formula; space group; system; method; remark; result
Hf7As4; C2/m, monoclinic; O at an interstitial site (O_i); r²SCAN; -; "binding energy of one added O atom 4.55 eV; volume that one added O atom takes up 8.9 Å³; change of the cell's net moment with one O atom added -3.57 μB"
Pd5Al2Si; Pbam, orthorhombic; O at an interstitial site (O_i); r²SCAN; -; "binding energy of one added O atom 1.35 eV; volume that one added O atom takes up 11.4 Å³; change of the cell's net moment with one O atom added 0.00 μB"
Hf2V2C3; C2/m, monoclinic; O at an interstitial site (O_i); r²SCAN; -; "binding energy of one added O atom 3.31 eV; volume that one added O atom takes up 1.0 Å³; change of the cell's net moment with one O atom added 0.00 μB"
β-Si3N4; P63/m, hexagonal; O at an interstitial site (O_i); r²SCAN; -; "binding energy of one added O atom -1.65 eV; volume that one added O atom takes up 2.6 Å³; change of the cell's net moment with one O atom added 0.00 μB"
MnFe6Co5; Cmmm, orthorhombic; O at an interstitial site (O_i); r²SCAN; -; "binding energy of one added O atom 0.82 eV; volume that one added O atom takes up 9.5 Å³; change of the cell's net moment with one O atom added 0.86 μB"
NbIrGe; Pnma, orthorhombic; O at an interstitial site (O_i); r²SCAN; -; "binding energy of one added O atom 0.71 eV; volume that one added O atom takes up 8.2 Å³; change of the cell's net moment with one O atom added 0.00 μB"
V3SiC2; P63/mmc, hexagonal; O at an interstitial site (O_i); r²SCAN; -; "binding energy of one added O atom 2.21 eV; volume that one added O atom takes up 6.0 Å³; change of the cell's net moment with one O atom added 0.00 μB"
IrSi64; R-3m, rhombohedral; O at an interstitial site (O_i); r²SCAN; with the framework broken; binding energy of one added O atom 3.02 eV